Crystal	Symmetry	Case	Functional	Remark	Result
zinc-blende Ge0.5Si0.5	-	Fe on the Ge site (FeGe), ordered configuration, -1 charge state, spin moment 1 μB	DFT-HSE06	rough, as its electronic state depends on the k-points	distance between Fe and its nearest Si neighbour 2.32 Å; k_stretch(Fe–Si) for the nearest Si 6.8 eV/Å²; 2nd to 4th shortest Fe–Si interatomic distance 2.33 Å; radial force constant kr between Fe and each of the 2nd to 4th closest neighbouring Si atoms 5.6 eV/Å²
3C-SiC	F-43m, No. 216	Fe on the C site (FeC), +2 charge state with 2 unpaired electrons, Fe displaced to an interstitial-like position next to a vacancy	DFT-r2SCAN	-	distance r(Fe–Si) to the 3 nearest Si atoms adjacent to Fe or to its site before relaxation 2.15 Å; Fe–Si stretching force constant for the 3 nearest Si atoms among the neighbors of Fe and of its initial site 12.7 eV/Å²; distance r(Fe–C) to the 3 nearest C atoms adjacent to Fe or to its site before relaxation 2.30 Å; Fe–C stretching force constant for the 3 nearest C atoms among the neighbors of Fe and of its initial site 1.9 eV/Å²; Fe–Si distance (4th nearest Si among the neighbors of Fe and of its original site) 2.80 Å; Fe–Si stretching force constant for the 4th nearest Si among the neighbors of Fe and of its initial site -1.0 eV/Å²